Calculated properties

Crystal	Symmetry	Case	Functional	Remark	Result
Rb2NiBr4Cl2	I4/mmm	neutral Rb interstitial, 36-atom cell, from the pure elements	hybrid DFT (HSE06)	doubtful: it includes the strain energy of another functional's geometry	formation energy -2.04 eV
zirconium nickel copper silicide ZrNiCuSi₂	I-4m2	(100) facet, film 7.4 angstroms in thickness	SCAN+rVV10	doubtful: it includes the strain energy of another functional's geometry	surface energy γ 2.45 J/m^2
(11-20) ordered Rb₀.₅Na₀.₅PbAs surface	P3m1	film 6.4 angstroms in thickness	GW (G0W0@PBEsol)	-	computed direct gap Eg,dir 1.256 eV
W4PtCuAl10	Fmmm	Sn substituting for Al (next to 6 Al, 1 Cu, 1 Pt and 4 W), 1 in 20	AM05	-	density of states within about 0.4 eV of the Fermi energy 0.327 states/eV per atom
Ti-Nb-Al compound Ti₃Nb₂Al₂	R-3m	(0001) facet, film 6.7 angstroms in thickness	hybrid DFT (HSE06)	-	work function φ 3.15 eV
niobium vanadium selenide NbVSe₄	C2/m	-	HSE06+D3(BJ)	-	magnetic moment 0.33 μB per atom
L12 Fe₃Ga	Pm-3m	point defect Co_Ga, 1/8 substitution	DFT (PBEsol)	-	a-axis lattice constant 3.589 Å; ⟨d⟩ from the doped site to its 12 NNs 2.526 Å; ΔV_atom/V_atom -0.751 %
copper germanide Cu₇Ge	Immm	-	DFT (PBEsol)	-	density of states within about 0.4 eV of the Fermi energy 0.296 states/eV per atom